Calculations on BaIrRhGa5 (space group C2/m) with DFT (PBEsol) yield a DOS near E_F (about ±0.4 eV) of 0.450 states/eV per atom and a BaIr2Ga5–BaRh2Ga5 mixing energy (Immm endmembers as reference) of -0.723 meV atom⁻¹.